Calculated properties

amorphous InGaZnO_x (In/Ga/Zn molar ratio 3/1/2), O atom (neighbours Zn at 1.83 Å (which has 3 O), Ga at 1.93 Å (5 O), In at 2.07 Å (5 O); 2.55 Å from the defect) at interstitial H (charge -1; as H on metal; nearest metals Zn at 1.7 Å, Ga at 1.8 Å, In at 2.6 Å, Ga at 3.2 Å and Zn at 3.2 Å) by HSE06 on r2SCAN geometries (remark: such values missed their lab check; a learned potential made the glass; usually not the lowest form at this charge) → oxygen-17 quadrupolar coupling C_Q 4.06 MHz, η (EFG) 0.23
CH$_2$C(C)CCHCHC(ads) on Ru(0001) by rev-vdW-DF2 (remark: this method missed its lab check) → ΔE$_{form}$ (ref. CH$_4$(g) and H$_2$(g)) 6.70 eV
α-Al2O3 (space group R-3c), vacancy of O, net spin 0 μB at charge 0 and 1 μB at charge -1 by DD-r2SCAN (remark: one charge is never the lowest (negative U)) → (-1/0) thermodynamic transition level above the valence band edge 9.06 eV, (-1/0) thermodynamic transition level below the conduction band edge 1.09 eV
non-crystalline Ga-Zn oxide of metal composition Ga:Zn = 1:2, O atom (bonded to 3 Ga; 3.26 Å from the defect) at interstitial H (charge +1; as a hydroxyl; nearest metals Zn at 2.5 Å, Zn at 2.5 Å, Zn at 2.7 Å, Zn at 2.9 Å and Zn at 3.2 Å) by DFT-r2SCAN (remark: such values missed their lab check; a learned potential made the glass; includes a lasting rearrangement of the glass) → oxygen-17 quadrupolar coupling C_Q 5.14 MHz, η (EFG) 0.79
Σ = 99 (771) symmetric [1$\bar{1}$0] tilt boundary in fcc Ag by DFT-PBEsol (remark: not checked against measurements; a lower structure may exist; may depend on the cell's size) → work of separation per unit area 1.99 J/m^2
gas-phase reaction AsH2(tBu) + HF → AsH2F + isobutane by PBE0-D3(BJ) → size of the imaginary frequency along the reaction coordinate at the transition state 1209 cm-1, F-H distance of the breaking bond at the TS 1.322 Å, As-C distance of the breaking bond at the TS 2.465 Å, forming C-H bond length in the transition state 1.314 Å, forming As-F bond length in the transition state 2.189 Å
the 180° domain wall on (11-20) in wurtzite AlP, the armchair inversion boundary, at +3% biaxial strain across the polar axis by r2SCAN+rVV10 (remark: this method missed its lab check) → expansion perpendicular to the domain wall 7 pm
H-terminated Si(110) (one H per surface Si atom), etch step (*Si)(*SiH)2SiH + F2(g) → (*SiH)2SiHF + *SiF (F2 breaking the Si-Si back bond), 1.25 nm² surface cell by rev-vdW-DF2//r2SCAN+rVV10 (remark: not checked against measurements) → E$_{rxn}$ (product minus isolated reactants) -6.85 eV